| crystal | symmetry | case | functional | remark | result |
|---|---|---|---|---|---|
| tetragonal BaTiO3 | P4mm | Sc on Ba's site, in the growth that favours it most, with chemical potentials relative to the elements of -2.96 eV for Sc and -2.29 eV for Ba | r2SCAN with HSE06 band edges + a hydrogenic model with r2SCAN's band mass | the perfect host is probably unstable at 0 K; not checked against measurements | formation energy in the 0 charge state with the Fermi level at the valence band maximum 1.35 eV |
| B-niobia | - | Pt interstitial defect, best-case growth conditions for incorporation, μ_Pt = 0 eV with the elemental standard state as zero | r2SCAN with HSE06 band edges | a lower state may be missing; not checked against measurements | formation energy in the +3 charge state with the Fermi level at the valence band maximum -4.74 eV; formation energy in the +2 charge state with the Fermi level at the valence band maximum -2.40 eV |
| InAl<sub>3</sub>P<sub>4</sub> (indium aluminum phosphide) | #215 | Mg interstitial defect, ordered compound, μ<sub>i</sub> set to the pure elements | DFT-HSE06 | a lower state may be missing; the guest may have taken a host atom's site; not checked against measurements | formation energy in the 0 charge state with the Fermi level at the valence band maximum 2.97 eV |
| normal spinel magnesium aluminum oxide | - | Ta replacing Al, dopant-favourable growth limit, (Δμ_Ta, Δμ_Al) = (0, -1.71) eV with respect to the elements | r2SCAN with HSE06 band edges | not checked against measurements | formation energy in the +2 charge state with the Fermi level at the valence band maximum -6.45 eV; formation energy in the +1 charge state with the Fermi level at the valence band maximum -2.27 eV; formation energy in the 0 charge state with the Fermi level at the valence band maximum 2.97 eV; formation energy in the -1 charge state with the Fermi level at the valence band maximum 9.15 eV; formation energy in the -2 charge state with the Fermi level at the valence band maximum 16.92 eV; formation energy for E<sub>F</sub> in the middle of the band gap 0.73 eV |
| cubic Sc2O3 | Ia-3 | Pt on Sc's site, on the 24d site with 6 O neighbours at a mean 2.12 Å, with the pure elements as reservoirs | DFT-HSE06 | a hybrid suits this metal reservoir poorly; not checked against measurements | formation energy in the -1 charge state with the Fermi level at the valence band maximum 12.34 eV; formation energy in the -3 charge state with the Fermi level at the valence band maximum 20.85 eV |
| InAl<sub>3</sub>As<sub>4</sub> (indium aluminum arsenide) | #215 | C interstitial defect, chemically ordered alloy, growth conditions giving the lowest formation energy, Δμ(C) = 0 eV with respect to elemental C | r2SCAN with HSE06 band edges | a lower state may be missing; not checked against measurements | formation energy in the +2 charge state with the Fermi level at the valence band maximum 3.54 eV; formation energy in the +1 charge state with the Fermi level at the valence band maximum 3.53 eV; formation energy in the 0 charge state with the Fermi level at the valence band maximum 4.45 eV; formation energy in the -1 charge state with the Fermi level at the valence band maximum 5.70 eV; formation energy in the -2 charge state with the Fermi level at the valence band maximum 7.82 eV; formation energy for E<sub>F</sub> in the middle of the band gap 4.45 eV |
| rhombohedral Bi2Se3 | R-3m | Cl on Se's site, on the 6c site with 3 Bi neighbours at a mean 2.85 Å, in the growth that favours it most, with chemical potentials relative to the elements of -1.72 eV for Cl and -0.73 eV for Se | r2SCAN+rVV10 with HSE06 band edges | not checked against measurements | formation energy in the +1 charge state with the Fermi level at the valence band maximum -0.40 eV; formation energy for E<sub>F</sub> in the middle of the band gap 0.01 eV |
| ferroelectric LN | - | Pd replacing Nb, using elemental reference phases for the atomic chemical potentials | DFT-HSE06 | a hybrid suits this metal reservoir poorly; not checked against measurements | formation energy in the -3 charge state with the Fermi level at the valence band maximum 18.42 eV; formation energy in the -4 charge state with the Fermi level at the valence band maximum 22.94 eV |
| HfO2 | Pca21 | interstitial Mn, in the growth that favours it most, with chemical potentials relative to the elements of 0 eV for Mn | r2SCAN with HSE06 band edges | a lower state may be missing; an unsure finite-size correction; not checked against measurements | formation energy in the +4 charge state with the Fermi level at the valence band maximum -7.36 eV |
| zinc-blende CdTe | F-43m | K on Cd's site, in the growth that favours it most, with chemical potentials relative to the elements of -2.03 eV for K and -0.95 eV for Cd | r2SCAN+rVV10 with HSE06 band edges | not checked against measurements | formation energy in the -1 charge state with the Fermi level at the valence band maximum 2.19 eV; formation energy for E<sub>F</sub> in the middle of the band gap 1.40 eV |